- AlB2N3 [#115]: PET-OMAD-S (machine-learned potential) volume 7.3 Å³/atom
- MgMnNi4Au2N2 [I4/mmm]: vdW-DF-cx (remark: not the ground state) net magnetic moment 0.35 μB/atom
- SeTa3 [#223]: OFR2 density of states within about 0.4 eV of the Fermi level 0.494 states/eV per atom
- AgRbSe [#194], in the unit cell of RbAgS: GAM theoretical smallest direct gap 0.347 eV